Simulation summary

compound & symmetry & functional & result \\
\hline
Sr$_{5}$Hg$_{2}$ & C2/c & DFT (PBEsol) & density 4.89 g/cm³; energy above competing phases 13 meV/atom; states at Fermi level 1.37 per eV per atom \\
RuTeSe & P2$_{1}$3 & r2SCAN meta-GGA & density 8.51 g/cm³; energy above competing phases 16 meV/atom; cohesive energy 4.14 eV/atom \\